Computed values

| Formula | Symmetry | Method | G [GPa] | Modulus of elasticity [GPa] |
|---|---|---|---|---|
| Cu3 Mg2 O6 V1 | C2/m | r2SCAN+rVV10 | 57 | 151 |
| N1 Ni2 W3 | P4_132 | r2SCAN | 170 | 435 |
| Ge1 Ni1 Sm1 | Pnma | r2SCAN | 53 | 135 |
| Ga1 I3 Mg1 | Pnma | r2SCAN | 7 | 17 |
| PtTi5O12 | Pnc2 | r2SCAN+U | 98 | 258 |
| Cu1 Si1 V1 | P4/nmm | LDA | 86 | 226 |
| Zn3W3O8 | R-3m | r2SCAN | 79 | 211 |
| Cs1 I7 Zn3 | P3m1 | r2SCAN+rVV10 | 8 | 19 |
| Mg2ZrNi | Cmcm | r2SCAN | 35 | 90 |
| Al1 H1 N4 Th1 Y2 | I4/mcm | r2SCAN | 106 | 264 |
| Bi3 Na4 O12 Ta1 | R-3 | r2SCAN | 34 | 88 |
| Cs1 Hf6 In14 Sc15 Se42 | R-3 | r2SCAN+rVV10 | 14 | 36 |
| Mg1 Sr1 Te2 | Pnma | r2SCAN+rVV10 | 20 | 52 |
| Mo5 N3 | P6_3/mmc | r2SCAN | 110 | 298 |
| Na4SiO4 | P-421c | r2SCAN | 22 | 56 |
| SrPtO3 | R-3 | r2SCAN | 36 | 100 |
| Li3Hf9N11 | P-3m1 | r2SCAN | 162 | 395 |
| Ca6ZrO8 | Fm-3m | r2SCAN | 73 | 180 |
| C4 Ti1 W3 | R-3m | r2SCAN | 265 | 639 |
| Mo3 O14 P2 Pb1 | P2_1/m | r2SCAN+U | 26 | 70 |
| La4 Sb2 Zn1 | I-42d | r2SCAN+rVV10 | 24 | 61 |
| Ag1 In3 Se5 | P1 | r2SCAN+rVV10 | 15 | 40 |
| Mg1 Pd5 Te1 | P4/mmm | PBEsol | 55 | 146 |
| Cu5 O23 Ru1 V6 Zn1 | P2_1 | r2SCAN+U+rVV10 | 39 | 101 |